{"compound": "MoW₂", "space_group": "Cmme, orthorhombic", "method": "PET-MAD-S 1.6 (machine-learned potential)", "volume [Å³ per atom]": 16}